Simulation summary

We ran DFT-r2SCAN on intermetallic WMn2Pt9 (P4/mmm) and found that its unit-cell parameter a is 3.927 Å and its c-axis length is 11.79 Å.
When C_{Si} in rutile-type silica (1 in 16) is calculated with DFT-HSE06, the unit-cell parameter a is 4.219 Å, the c-axis length is 2.651 Å, the average distance from the dopant site to its 6 nearest neighbors is 1.892 Å and the relative change in volume per atom is 1.444 %.